Formula & Space group & Case & Functional & Remark & Result \\
\hline
MgBaB2O5 & C2, monoclinic & La_Ba defect, substituted fraction x = 1/6 & PBEsol+D3(BJ) & doubtful: it includes the strain energy of another functional's geometry & substitutional energy 1.7 eV \\
CdCu2GeTe4 & I-42m, tetragonal & Sn_Te defect, substituted fraction x = 1/16 & DFT-PBEsol & - & calculated energy gap between occupied and unoccupied states 0.000 eV \\
Hf2Ni2GaSb & I-42d & - & SevenNet-l3i5 (machine-learned potential) & - & C44 30.38 GPa; highest Γ-point phonon frequency of the simulation cell 231.3 1/cm; ν_VRH 0.370; polycrystalline longitudinal elastic wave velocity v_l 4.338 km/s; v_t (polycrystal) 1.970 km/s; θ_D^el 250.9 K \\
Rh6In3B2Sn2 & P-62m, hexagonal & - & HSEsol & - & density of states within about 0.4 eV of the Fermi energy 0.273 states/eV per atom \\
GaIn2Al5Sb4As4 & P1, triclinic & - & SevenNet-l3i5+D3(BJ) (machine-learned potential) & - & bulk modulus 56 GPa \\
In6P2AsSb3 & Pmm2 & neutral Sb vacancy (site 3 of 3), 24-atom cell & DFT-r2SCAN & - & calculated energy gap between occupied and unoccupied states 0.000 eV \\
ZrBi & P213 & neutral Bi vacancy, 32-atom cell & DFT-r2SCAN & - & density of states within about 0.4 eV of the Fermi energy 0.577 states/eV per atom \\
CaMgLa2 & P4mm & (110) surface, 10.4 Å film & DFT (LDA) & - & density of states within about 0.2 eV of the Fermi energy 1.243 states/eV per atom \\
(11-20)-oriented Sc2SiS surface & R-3m, rhombohedral & 9.2 Å thin film & DFT (LDA) & - & workfunction 4.1 eV \\
CoFe & Pm-3m & (110) surface, 9.9 Å film & TM & - & density of states within about 0.2 eV of the Fermi energy 0.539 states/eV per atom; spin polarisation in the vicinity of the Fermi level -47.03 %; largest atomic spin magnetic moment 2.884 Bohr magnetons \\
Au4Mg2SiGeS6Se2 & Cm & - & DFT-r2SCAN & - & m_e* 0.53 mₑ \\
PtZrSe2Te2 & P3m1, trigonal & - & r2SCAN+D3(BJ) & - & cell length a 3.871 Å; unit cell dimension c 11.89 Å \\